Calculated properties

Calculations on La5Y3S8 (space group R-3m) with r2SCAN (remark: metallic, and in good metals electrons carry most of the heat) yield a ratio of bulk to shear moduli (K/G) of 2.06, a longitudinal speed of sound of 5.25 km s⁻¹, a shear sound velocity of 2.85 km s⁻¹, a mean sound velocity vm of 3.18 km s⁻¹, a Debye temperature θD of 329 K and a glass limit of κ_lat of 0.74 W/(m K).
Calculations on HfNi9Al2 (space group P4/mmm) with r2SCAN (remark: metallic, and in good metals electrons carry most of the heat) yield a ratio of bulk to shear moduli (K/G) of 2.03, a longitudinal speed of sound of 6.03 km s⁻¹, a shear sound velocity of 3.28 km s⁻¹, a mean sound velocity vm of 3.66 km s⁻¹, a Debye temperature θD of 483 K and a glass limit of κ_lat of 1.4 W/(m K).